Simulation summary

| compound | system | theory | remark | result |
|---|---|---|---|---|
| pristine Al(111) | surface Al atom (bonded to 6 Al, and to Cl of the adsorbate; 0.3 Å above the adsorbate-free surface's top heavy atom) beside the adsorbed product of the step SiH2Cl* → SiH2* + Cl* (earlier: SiH2Cl2 dissociates at its bond to Cl), coverage 0.91 per nm² | PBEsol ΔSCF on r2SCAN+rVV10 geometries | its lab check passed, but had no case like this; the product may have lower forms | core-level Al 2p3/2 binding energy (from the Fermi level, calibrated to one measured line) 73.00 eV; core-level Al 2p3/2 binding-energy shift (relative to the substrate's own line) 0.35 eV |
| amorphous Al₂O₃ with a surface OH density of 7.2 nm⁻² | surface Al atom (bonded to 4 O, and to N of the adsorbate; 1.7 Å below the adsorbate-free surface's top heavy atom) beside intact adsorbed ZrCp(NMe2)3, coverage 0.45 per nm² | HSE06 ΔSCF on r2SCAN+rVV10 geometries | its lab check passed, but had no case like this; one small patch, and a learned potential made the glass; the surface is metastable, as it has a lower form; its calibration, in a metal, may not carry over; at best metastable, as a reacted form is lower; a bond of the surface opens | core-level Al 2p3/2 binding energy (from the vacuum level of the adsorbate-free surface, calibrated to one measured line) 79.47 eV |